First-principles data

α-alumina, Ir_Al, charge +3, spin 3/2, about C3 symmetry, nucleus: Al with 6 O at 1.78 to 2.15 Å, 2.79 Å from the atom with the most spin by r2SCAN on HSE06 geometries -> quadrupole coupling eQVzz/h of ²⁷Al 12.3 MHz, net spin on the atom (in its Voronoi cell) 0.002 electrons
w-aluminum nitride, B_Al-V_Al pair, charge -1, spin 1, about C1 symmetry, nucleus: Al with 4 N at 1.88 to 1.94 Å, 1.94 Å from the atom with the most spin by HSE06 -> quadrupole coupling eQVzz/h of ²⁷Al 5.08 MHz, field-gradient asymmetry η 0.58, net spin on the atom (in its Voronoi cell) -0.001 electrons, net s spin on the atom (in its PAW sphere) -0.003 electrons, net p spin on the atom (in its PAW sphere) -0.005 electrons, net d spin on the atom (in its PAW sphere) 0.003 electrons